Task: estimate the optB88-vdW result for Ir₃Cu in Cmmm, No. 65 (+1.2% axial strain in the [100] direction).
Answer: electronic density of states near the Fermi level (within about 0.2 eV) 1.604 states/eV per atom, average vF 3.042 10⁵ m/s, strain energy 1.934 meV atom⁻¹ and uniaxial stress (+ tensile, − compressive) 3.455 GPa

Task: estimate the GFN1-xTB (tight binding) result for GaInN₂ in R-3m, No. 166 (at p = 6 GPa).
Answer: volume 12 Å³ per atom

Task: estimate the r2SCAN result for YCa₂N₂ in C2/m, No. 12.
Answer: volume 20 Å³ per atom

Task: estimate the PBEsol result for Ti2Nb2CN3 in Amm2 (remark: without LO-TO splitting).
Answer: ω_max(Γ) 621 cm^-1

Q: What does mBEEF give for AlAg₂BSe₄ in I-4, No. 82?
A: The volume is 22 Å³ per atom.

Task: estimate the PBEsol result for Y3Mg2Al in P4/mmm.
Answer: bulk resistivity × MFP, basal plane 16.07 10⁻¹⁶ Ω m², ρλ figure of merit for c-axis transport 19.66 10⁻¹⁶ Ω m², Hill-averaged Poisson ratio 0.263, polycrystalline longitudinal sound velocity 4.858 km s⁻¹, transverse elastic wave velocity in the polycrystal 2.754 km s⁻¹ and Debye characteristic temperature from elastic data 311.0 K

Task: estimate the PBEsol result for TiGeO4 in I-4m2 (-3.6% biaxial strain in the (110) plane, other dimensions held).
Answer: wavenumber of the lowest-lying optical phonon at the Brillouin zone centre (negative if imaginary) 183.3 cm^-1, mean high-frequency relative permittivity 5.205 and direction-averaged n(0) 2.281

Q: What does MACE-MPA-0 (machine-learned potential) give for Ga₂InBP₄ in R3m, No. 160?
A: The enthalpy of formation is -0.1 eV/atom.

Task: estimate the PET-MAD-S 1.6 (machine-learned potential) result for PbCa₃F₈ in Pm-3m, No. 221.
Answer: enthalpy of formation -3.8 eV/atom

Task: estimate the PET-OMat-S (machine-learned potential) result for Ir₄MnEr in F-43m, No. 216 (remark: not the ground state).
Answer: K0 188 GPa

Task: estimate the BEEF-vdW result for Rb₂SeBr₄I₂ in C2/m, No. 12 (remark: doubtful).
Answer: mh* (harmonic average over directions) 1.371 m₀

Q: What does HSE06 give for ZnGaAlS2O2 in C2?
A: The mean bond length at the S site for 3-fold coordination is 2.277 Å and the mean bond length at the O site for 3-fold coordination is 1.911 Å.